Calculations on an adlayer of NO on Mo(321) (1.11 nm² cell) with rev-vdW-DF2 yield a mean adsorption energy per adsorbate (negative if bound) (5.4 per nm²) of -3.71 eV, a mean adsorption energy per adsorbate (negative if bound) (9.0 per nm²) of -3.53 eV, a mean adsorption energy per adsorbate (negative if bound) (10.8 per nm²) of -3.51 eV and a mean adsorption energy per adsorbate (negative if bound) (16.2 per nm²) of -2.69 eV.
With r²SCAN+rVV10//rev-vdW-DF2, we obtain for an adlayer of CH3 on Ir(211) (1.09 nm² cell) a mean adsorption energy per adsorbate (negative if bound) (0.9 per nm²) of -2.73 eV, a mean adsorption energy per adsorbate (negative if bound) (3.7 per nm²) of -2.58 eV, a mean adsorption energy per adsorbate (negative if bound) (5.5 per nm²) of -2.39 eV, a mean adsorption energy per adsorbate (negative if bound) (6.4 per nm²) of -2.34 eV, a mean adsorption energy per adsorbate (negative if bound) (8.2 per nm²) of -2.22 eV and a mean adsorption energy per adsorbate (negative if bound) (9.1 per nm²) of -2.13 eV.
Calculations on the NH₃ adlayer on the Si-terminated C54 TiSi₂(111) surface (cell cross-section 1.36 nm^2) with optB88-vdW//rev-vdW-DF2 (remark: not checked against measurements; the surface itself rearranges; a forced packing, past saturation) yield a mean adsorption energy per adsorbate (negative if bound) (5.9 per nm²) of -0.11 eV.
Calculations on C₆H₆ adlayer/β-Mo₂N(001) (Mo/N-terminated) (cell cross-section 1.08 nm^2) with optB88-vdW//rev-vdW-DF2 (remark: not checked against measurements; at best metastable in rev-vdW-DF2) yield a mean adsorption energy per adsorbate (negative if bound) (2.8 per nm²) of -1.65 eV.
Calculations on NH₃/Al₃Sc(111), Al/Sc-terminated surface (cell cross-section 1.16 nm^2) with optB88-vdW//rev-vdW-DF2 (remark: not checked against measurements) yield a mean adsorption energy per adsorbate (negative if bound) (0.9 per nm²) of -1.04 eV, a mean adsorption energy per adsorbate (negative if bound) (3.4 per nm²) of -0.91 eV, a mean adsorption energy per adsorbate (negative if bound) (4.3 per nm²) of -0.75 eV and a mean adsorption energy per adsorbate (negative if bound) (5.2 per nm²) of -0.63 eV.
Calculations on an adlayer of CO on Rh(211) (1.07 nm² cell) with rev-vdW-DF2 (remark: at best metastable in rev-vdW-DF2; a forced packing, past saturation; may be far too high, as forms that rebuild the surface were set aside) yield a mean adsorption energy per adsorbate (negative if bound) (17.8 per nm²) of -1.03 eV.
Calculations on CO/NiAl(110), Al/Ni-terminated surface (cell cross-section 0.94 nm^2) with optB88-vdW//rev-vdW-DF2 (remark: not checked against measurements) yield a mean adsorption energy per adsorbate (negative if bound) (1.1 per nm²) of -1.23 eV, a mean adsorption energy per adsorbate (negative if bound) (4.3 per nm²) of -1.24 eV, a mean adsorption energy per adsorbate (negative if bound) (6.4 per nm²) of -1.23 eV, a mean adsorption energy per adsorbate (negative if bound) (8.5 per nm²) of -1.19 eV, a mean adsorption energy per adsorbate (negative if bound) (9.6 per nm²) of -1.10 eV and a mean adsorption energy per adsorbate (negative if bound) (10.7 per nm²) of -1.03 eV.
Calculations on an adlayer of CH3 on Ni-terminated δ-Ni2Si(100) (axes b < a < c) (1.05 nm² cell) with RPBE//rev-vdW-DF2 (remark: not checked against measurements) yield a mean adsorption energy per adsorbate (negative if bound) (1.0 per nm²) of -1.64 eV, a mean adsorption energy per adsorbate (negative if bound) (3.8 per nm²) of -1.57 eV, a mean adsorption energy per adsorbate (negative if bound) (5.7 per nm²) of -1.50 eV, a mean adsorption energy per adsorbate (negative if bound) (6.7 per nm²) of -1.47 eV, a mean adsorption energy per adsorbate (negative if bound) (7.6 per nm²) of -1.42 eV and a mean adsorption energy per adsorbate (negative if bound) (8.6 per nm²) of -1.27 eV.
With r²SCAN+rVV10//rev-vdW-DF2, we obtain for CO/CoSi(100), Co/Si-terminated surface (cell cross-section 1.17 nm^2) (remark: not checked against measurements; the slab's lower magnetic state isn't used) a mean adsorption energy per adsorbate (negative if bound) (0.9 per nm²) of -2.26 eV, a mean adsorption energy per adsorbate (negative if bound) (3.4 per nm²) of -2.27 eV, a mean adsorption energy per adsorbate (negative if bound) (5.1 per nm²) of -2.28 eV, a mean adsorption energy per adsorbate (negative if bound) (6.0 per nm²) of -2.06 eV, a mean adsorption energy per adsorbate (negative if bound) (8.5 per nm²) of -1.62 eV and a mean adsorption energy per adsorbate (negative if bound) (10.2 per nm²) of -1.43 eV.
With RPBE//rev-vdW-DF2, we obtain for an adlayer of NH3 on Ni(111) (0.85 nm² cell) (remark: not checked against measurements; at best metastable in rev-vdW-DF2) a mean adsorption energy per adsorbate (negative if bound) (7.1 per nm²) of 0.11 eV.
Calculations on an adlayer of dmbd on Ru(10-11) (1.59 nm² cell, dmbd: 2,3-dimethylbutadiene) with rev-vdW-DF2 (remark: not checked against measurements) yield a mean adsorption energy per adsorbate (negative if bound) (0.6 per nm²) of -2.75 eV, a mean adsorption energy per adsorbate (negative if bound) (1.3 per nm²) of -2.65 eV, a mean adsorption energy per adsorbate (negative if bound) (1.9 per nm²) of -2.59 eV, a mean adsorption energy per adsorbate (negative if bound) (2.5 per nm²) of -2.52 eV, a mean adsorption energy per adsorbate (negative if bound) (3.2 per nm²) of -1.95 eV and a mean adsorption energy per adsorbate (negative if bound) (3.8 per nm²) of -1.55 eV.
Calculations on a layer of adsorbed PF₃ on aluminum-terminated RuAl (100) (cell cross-section 1.07 nm^2) with RPBE//rev-vdW-DF2 (remark: not checked against measurements) yield a mean adsorption energy per adsorbate (negative if bound) (0.9 per nm²) of -1.28 eV, a mean adsorption energy per adsorbate (negative if bound) (1.9 per nm²) of -1.14 eV and a mean adsorption energy per adsorbate (negative if bound) (2.8 per nm²) of -0.99 eV.
Calculations on an adlayer of NH3 on Al-terminated θ-CuAl2(001) (1.46 nm² cell) with rev-vdW-DF2 (remark: not checked against measurements; at best metastable in rev-vdW-DF2; the program warned about an electronic state) yield a mean adsorption energy per adsorbate (negative if bound) (6.8 per nm²) of -0.54 eV.
With optB88-vdW//rev-vdW-DF2, we obtain for a layer of adsorbed NH₃ on silicon-terminated TaSi₂ (10-12) (cell cross-section 1.53 nm^2) (remark: not checked against measurements) a mean adsorption energy per adsorbate (negative if bound) (0.7 per nm²) of -0.87 eV, a mean adsorption energy per adsorbate (negative if bound) (2.6 per nm²) of -0.69 eV, a mean adsorption energy per adsorbate (negative if bound) (3.9 per nm²) of -0.58 eV, a mean adsorption energy per adsorbate (negative if bound) (4.6 per nm²) of -0.52 eV and a mean adsorption energy per adsorbate (negative if bound) (5.2 per nm²) of -0.44 eV.
Calculations on NH₃/W(110) (cell cross-section 1.14 nm^2) with rev-vdW-DF2 (remark: at best metastable in rev-vdW-DF2; the program warned about an electronic state) yield a mean adsorption energy per adsorbate (negative if bound) (8.8 per nm²) of -0.57 eV.
With r²SCAN+rVV10//rev-vdW-DF2, we obtain for an adlayer of NO on Cu(111) (0.9 nm² cell) (remark: lies above a mixture of thinner and denser layers in rev-vdW-DF2) a mean adsorption energy per adsorbate (negative if bound) (15.5 per nm²) of -1.02 eV.
With rev-vdW-DF2, we obtain for the C₆H₆ overlayer on tetragonal MoSi₂(110) (mixed Mo/Si termination) (cell cross-section 1.25 nm^2) (remark: not checked against measurements) a mean adsorption energy per adsorbate (negative if bound) (0.8 per nm²) of -0.77 eV, a mean adsorption energy per adsorbate (negative if bound) (1.6 per nm²) of -0.75 eV, a mean adsorption energy per adsorbate (negative if bound) (2.4 per nm²) of -0.71 eV and a mean adsorption energy per adsorbate (negative if bound) (3.2 per nm²) of -0.67 eV.
Calculations on an adlayer of CO on Si-terminated tetragonal WSi2(112) (1.24 nm² cell) with rev-vdW-DF2 (remark: not checked against measurements; at best metastable in rev-vdW-DF2; a forced packing, past saturation) yield a mean adsorption energy per adsorbate (negative if bound) (12.9 per nm²) of -0.35 eV.
With optB88-vdW//rev-vdW-DF2, we obtain for an adlayer of NO on Co/Si-terminated CoSi2(110) (1.21 nm² cell) (remark: not checked against measurements) a mean adsorption energy per adsorbate (negative if bound) (0.8 per nm²) of -2.15 eV, a mean adsorption energy per adsorbate (negative if bound) (3.3 per nm²) of -2.15 eV, a mean adsorption energy per adsorbate (negative if bound) (4.9 per nm²) of -2.11 eV, a mean adsorption energy per adsorbate (negative if bound) (6.6 per nm²) of -2.12 eV, a mean adsorption energy per adsorbate (negative if bound) (8.2 per nm²) of -2.10 eV and a mean adsorption energy per adsorbate (negative if bound) (9.9 per nm²) of -2.07 eV.
With RPBE//rev-vdW-DF2, we obtain for a layer of adsorbed CH₃ on silicon-terminated Mo₅Si₃ (110) (cell cross-section 1.01 nm^2) (remark: not checked against measurements; a forced packing, past saturation) a mean adsorption energy per adsorbate (negative if bound) (11.9 per nm²) of -0.91 eV.
With optB88-vdW//rev-vdW-DF2, we obtain for NH₃/RhAl(110), Al/Rh-terminated surface (cell cross-section 1.01 nm^2) (remark: not checked against measurements) a mean adsorption energy per adsorbate (negative if bound) (1.0 per nm²) of -0.87 eV, a mean adsorption energy per adsorbate (negative if bound) (2.0 per nm²) of -0.81 eV, a mean adsorption energy per adsorbate (negative if bound) (3.0 per nm²) of -0.72 eV, a mean adsorption energy per adsorbate (negative if bound) (4.0 per nm²) of -0.67 eV and a mean adsorption energy per adsorbate (negative if bound) (4.9 per nm²) of -0.60 eV.
With rev-vdW-DF2, we obtain for C₆H₆/TiN(100), N/Ti-terminated surface (cell cross-section 1.07 nm^2) (remark: not checked against measurements) a mean adsorption energy per adsorbate (negative if bound) (0.9 per nm²) of -0.64 eV, a mean adsorption energy per adsorbate (negative if bound) (1.9 per nm²) of -0.63 eV and a mean adsorption energy per adsorbate (negative if bound) (2.8 per nm²) of -0.63 eV.
Calculations on an adlayer of iPr-dad on Ni/Si-terminated NiSi(111) (1.54 nm² cell, iPr-dad: 1,4-diisopropyl-1,4-diazabutadiene) with optB88-vdW//rev-vdW-DF2 (remark: not checked against measurements) yield a mean adsorption energy per adsorbate (negative if bound) (0.6 per nm²) of -3.31 eV, a mean adsorption energy per adsorbate (negative if bound) (1.3 per nm²) of -3.22 eV, a mean adsorption energy per adsorbate (negative if bound) (1.9 per nm²) of -2.78 eV and a mean adsorption energy per adsorbate (negative if bound) (2.6 per nm²) of -2.13 eV.
With RPBE//rev-vdW-DF2, we obtain for an adlayer of chd on Ru/Si-terminated CsCl-type RuSi(110) (1.7 nm² cell, chd: 1,3-cyclohexadiene) (remark: not checked against measurements; a forced packing, past saturation) a mean adsorption energy per adsorbate (negative if bound) (2.9 per nm²) of 0.58 eV.